Simulation summary

DFT-PBE run on Ta2SiSe2, sheet finished: DOS within ~0.2 eV of EF = 0.347 states/eV per atom, average in-plane Young's modulus of the sheet = 117.6 N/m
DFT-PBEsol run on SiPd (space group F-43m) finished: DOS within ~0.2 eV of EF = 0.432 states/eV per atom, mean Fermi speed = 9.859 10⁵ m/s, single-crystal elastic constant C11 = 99.12 GPa, single-crystal elastic constant C12 = 111.6 GPa, single-crystal elastic constant C44 = -13.66 GPa
DFT-r2SCAN run on Zn2CdMgO4 (space group P4mm) finished: DOS within ~0.2 eV of EF = 0.056 states/eV per atom
DFT-PBE run on SbAlP2 (space group P-4m2), on the lattice of GaAlP2 finished: DOS within ~0.2 eV of EF = 0.464 states/eV per atom, mean Fermi speed = 5.603 10⁵ m/s